First-principles data

With MS-B86bl, we obtain for the (100) facet of AlMg4Pd [I422] (16.8 Å film) an E_surf of 0.93 J/m².
With SevenNet-l3i5 (machine-learned potential), we obtain for the (010) facet of As3Ga2In2Sb [Cm] (4.2 Å film) an E_surf of 0.33 J/m².
Calculations on the (11-20) facet of Mg2Pb3S3Se2 [R3m] (4.0 Å film) with AM05 (remark: doubtful: it includes the strain energy of another functional's geometry) yield an E_surf of 0.27 J/m².
Calculations on the (010) facet of Ge4S2SeTe [P2_1/m] (9.8 Å film) with HSE06 hybrid DFT (remark: doubtful: it includes the strain energy of another functional's geometry) yield an E_surf of 0.14 J/m².
With MACE-MPA-0 (machine-learned potential), we obtain for the (10-10) facet of C3HfNb2 [P-3m1] (5.5 Å film) an E_surf of 3.15 J/m².
Calculations on the (11-20) facet of GeHf4N2P [P-6m2] (6.6 Å film) with DFT (PBEsol) yield an E_surf of 2.05 J/m².
Calculations on the (11-20) facet of IrPtTi [P6_3/mmc] (8.7 Å film) with HSE03+SOC (remark: doubtful: it includes the strain energy of another functional's geometry) yield an E_surf of 2.08 J/m².
With PET-MAD-S 1.6 (machine-learned potential), we obtain for the (110) facet of HgPd [P2_13] (11.0 Å film) an E_surf of 0.75 J/m².
With PET-OMAD-S (machine-learned potential), we obtain for the (110) facet of CsCl-type BeCu (15.1 Å film) an E_surf of 1.86 J/m².
With HSE06 hybrid DFT, we obtain for the (10-10) surface of YGa3Al2 [P-3m1] (3.9 Å film) (remark: doubtful: it includes the strain energy of another functional's geometry) an E_surf of 1.10 J/m².
Calculations on the (100) facet of CuHfTi [P4/nmm] (7.6 Å film) with HSE06 hybrid DFT (remark: doubtful: it includes the strain energy of another functional's geometry) yield an E_surf of 2.17 J/m².
Measurements on Ga (Cmce) find a mean surface energy of 0.767 J/m² (283 to 293 K). Calculations on the (010) surface of Ga [Cmcm] (4.0 Å film) with WC (remark: doubtful: it includes the strain energy of another functional's geometry) yield an E_surf of 0.80 J/m².
Calculations on the (110) facet of zircon-type CrEuO4 (5.2 Å film) with r2SCAN meta-GGA yield an E_surf of 0.64 J/m².
With HSEsol, we obtain for the (100) facet of Pt4Si [P4/nmm] (5.9 Å film) (remark: doubtful: it includes the strain energy of another functional's geometry) an E_surf of 2.09 J/m².
Calculations on the (110) facet of HfMoZnZr [F-43m] (9.3 Å film) with optB88-vdW (remark: doubtful: it includes the strain energy of another functional's geometry) yield an E_surf of 1.92 J/m².
Calculations on the (11-20) facet of HgO3Pb [R-3] (5.8 Å film) with HSE06 hybrid DFT (remark: doubtful: it includes the strain energy of another functional's geometry) yield an E_surf of 0.45 J/m².
Calculations on the (11-20) facet of BaP2Pd2Sr [P-3m1] (8.3 Å film) with r2SCAN meta-GGA yield an E_surf of 0.99 J/m².
Calculations on the (101) facet of AgFPbSe [P4/nmm] (11.2 Å film) with HISS (remark: doubtful: it includes the strain energy of another functional's geometry) yield an E_surf of 0.42 J/m².
With TM, we obtain for the (001) facet of Ag2Au3In [P2/m] (6.4 Å film) (remark: doubtful: it includes the strain energy of another functional's geometry) an E_surf of 1.12 J/m².
In the lab, Pt (Fm-3m) shows a mean surface energy of 2.28 J/m² (at the melting point). With MEAM (force field), we obtain for the (10-10) surface of Pt [P63/mmc] (9.5 Å film) an E_surf of 1.59 J/m².
Calculations on the (111) facet of antifluorite CMg2 (15.7 Å film) with DFT-LDA yield an E_surf of 0.94 J/m².
Calculations on the (001) surface of Zr2BN [Cmcm] (9.5 Å film) with r2SCAN meta-GGA yield an E_surf of 2.57 J/m².
Calculations on the (101) facet of AsBaSc [P4/nmm] (7.9 Å film) with r2SCAN+SOC (remark: doubtful: it includes the strain energy of another functional's geometry) yield an E_surf of 0.85 J/m².
Calculations on the (11-20) surface of CaLa2P [R-3m] (6.0 Å film) with HSE06 hybrid DFT (remark: doubtful: it includes the strain energy of another functional's geometry) yield an E_surf of 0.78 J/m².